First-principles data

the reaction O3* → O2* + O* on Rh(211) precovered with 1.7 hfac per nm², 1.78 nm² cell, hfac: hexafluoroacetylacetonate
functional: rev-vdW-DF2
remark: not checked against measurements; it may split as it lands; the layer has a lower arrangement that the search missed; the search may have missed a lower arrangement of the layer
reaction energy with each species adsorbed separately: -2.63 eV